Computed values

Q: What does r²SCAN give for VCrFeSi (space group F4̄3m) (remark: doubtful)?
A: The mean atomic volume is 11.4 Å³/atom.

Q: What does HISS give for the NdAlH₆(112̄0) surface (space group R3̄m) (d_slab = 6.3 Å)?
A: The theoretical E_g is 3.73 eV.

Task: estimate the r2SCAN+SOC result for BaZnSn₂ (space group Cmcm) (remark: doubtful: it includes the strain energy of another functional's geometry).
Answer: formation enthalpy -0.54 eV atom⁻¹

Task: estimate the HLE16 result for the LaScNiS₃(010) surface (space group P2₁/m) (d_slab = 9.3 Å).
Answer: CBM depth below vacuum 5.32 eV